First-principles data

Calculations on a random O atom in amorphous In-Ga-Zn oxide (In:Ga:Zn = 10:1:1) (defect-free) with LAK with a full core hole on r2SCAN geometries (remark: such values missed their lab check; a learned potential made the glass) yield a site-averaged O K-edge XANES onset energy (14 sites with 3 In nearest neighbors, 0.25 Mb cross-section criterion, 1 eV broadening, energy scale aligned with the measured ZnO peak) of 531.15 eV, an O K-edge absorption onset averaged over the 7 sites bonded to 3 In and 1 Ga (0.25 Mb threshold, 1 eV broadening, calibrated to the measured ZnO peak) of 531.93 eV, an O K-edge absorption onset averaged over the 6 sites bonded to 3 In and 1 Zn (0.25 Mb threshold, 1 eV broadening, calibrated to the measured ZnO peak) of 531.58 eV, a site-averaged O K-edge XANES onset energy (19 sites with 4 In nearest neighbors, 0.25 Mb cross-section criterion, 1 eV broadening, energy scale aligned with the measured ZnO peak) of 531.48 eV, an O K-edge XAS centroid (528–548 eV, 1 eV broadening, calibrated to the measured ZnO peak, averaged over 56 sites) of 538.29 eV and a centre of gravity of the oxygen K-edge X-ray absorption from 528 to 548 eV, with 1 eV broadening and the energy scale set by the measured ZnO peak, smallest of 56 site values of 537.77 eV.
With r2SCAN with half a core hole, we obtain for an O atom (neighbours Zn at 1.87 Å (which has 4 O), Zn at 1.95 Å (4 O), In at 2.03 Å (5 O)) in a-InZnO (In:Zn = 1:1) (defect-free, melt-quenched sample 5, broadened by 1 eV, energy scale aligned to the experimental peak of ZnO) (remark: such values missed their lab check; a learned potential made the glass) a leading-edge position of the O K-edge XAS at σ_abs = 0.25 Mb of 530.85 eV, a center of gravity of the O K-edge absorption from 528 to 548 eV of 538.61 eV, an O K-edge XAS peak position (1st of 5 peaks) of 533.5 eV, an absorption peak position E_peak at the O K edge (peak 2 of 5) of 534.7 eV, an O K-edge absorption peak energy (3rd of 5 peaks) of 536.7 eV and an O K-edge XAS peak position (4th of 5 peaks) of 542.1 eV.
Calculations on an O atom (neighbours Ga at 1.90 Å (which has 6 O), Ga at 2.00 Å (6 O), In at 2.14 Å (5 O)) in amorphous In-Ga-Zn-O (In:Ga:Zn = 1:4:1) (defect-free, melt-quenched sample 2, broadened by 1 eV, energy scale aligned to the experimental peak of ZnO) with LAK with a full core hole on r2SCAN geometries (remark: such values missed their lab check; a learned potential made the glass) yield a leading-edge position of the O K-edge XAS at σ_abs = 0.25 Mb of 531.96 eV, a center of gravity of the O K-edge absorption from 528 to 548 eV of 538.85 eV, an O K-edge XAS peak position (1st of 3 peaks) of 534.9 eV, an absorption peak position E_peak at the O K edge (peak 2 of 3) of 539.3 eV and an O K-edge absorption peak energy (3rd of 3 peaks) of 544.8 eV.
With r2SCAN with half a core hole, we obtain for an O atom (neighbours Zn at 2.02 Å (which has 4 O), Zn at 2.02 Å (4 O), Zn at 2.05 Å (4 O), In at 2.15 Å (5 O); 1.66 Å from the defect) at an O vacancy (charge +2; the missing O was bonded to 1 In and 3 Zn; nearest metals Zn at 1.8 Å, In at 2.5 Å, Zn at 2.5 Å, Zn at 2.6 Å and In at 3.3 Å) in a-InZnO (In:Zn = 1:2) (smeared by 1 eV, energy axis anchored to the peak position measured for ZnO) (remark: such values missed their lab check; a learned potential made the glass; includes a lasting rearrangement of the glass) a leading-edge position of the O K-edge XAS at σ_abs = 0.25 Mb of 531.18 eV, a center of gravity of the O K-edge absorption from 528 to 548 eV of 538.59 eV, an O K-edge XAS peak position (1st of 3 peaks) of 532.5 eV, an absorption peak position E_peak at the O K edge (peak 2 of 3) of 537.6 eV and an O K-edge absorption peak energy (3rd of 3 peaks) of 545.8 eV.